At the evGW@r2SCAN level, Na2RuO2Cl4 in I4/mmm shows a theoretical Eg (direct) of 4.843 eV.
At the LDA level, ordered W0.5Mo0.5Ni in Pm (remark: doubtful) shows an average vF of 3.187 10⁵ m/s.
At the r2SCANh level, In5AlSb3As3 in P3m1 shows a theoretical Eg (direct) of 0.228 eV.
According to HSE06, Cd2Zn3S3Se2 in Imm2 (+1% biaxial strain in the (010) plane) has a theoretical VBM–CBM gap of 2.18 eV.
Experimentally, unstrained ZnGeP2 (chalcopyrite, I-42d) has a hole mobility of 20 cm²/(V s). At the PBEsol on HSE06 bands with spin–orbit coupling level, chalcopyrite-type zinc germanium phosphide (+1.2% (001) biaxial strain) shows a directionally averaged electron mobility at room temperature of 228.6 cm2/V·s, an electron mobility at room temperature averaged over directions in the strained plane of 215.9 cm2/V·s, an out-of-plane component of the electron mobility μn under in-plane strain (300 K) of 253.9 cm2/V·s, a μh (300 K, directional average) of 807.4 cm2/V·s, an average μh in the strain plane at room temperature of 661.2 cm2/V·s and a hole mobility perpendicular to the strained plane at room temperature of 1100 cm2/V·s.
According to rev-vdW-DF2, LuIrCoIn in Imm2 has a DOS near EF (about ±0.4 eV) of 0.526 states/eV per atom.
At the PBEsol level, V2In3 in C2/m shows a bulk modulus of 93 GPa.
At the rMS-RPBEl level, Ag2Cu5 in I4/mmm shows a DOS near EF (about ±0.2 eV) of 0.292 states/eV per atom.
According to PBEsol, AlB4N5 in R3m (+1% (0001) biaxial strain) (remark: without LO-TO splitting) has a highest Γ-point phonon frequency of 1239 1/cm.
According to r2SCAN, ZnHfN2 in P3m1 (under an applied pressure of 20 GPa) has a theoretical Eg (direct) of 3.393 eV.
At the PET-OMAD-S (machine-learned potential) level, ZnCuSnSiAs4 in I-4 shows a bulk modulus of 69 GPa.
At the LDA level, Au4Cu2Ga in I4/mmm shows a DOS near EF (about ±0.2 eV) of 0.301 states/eV per atom.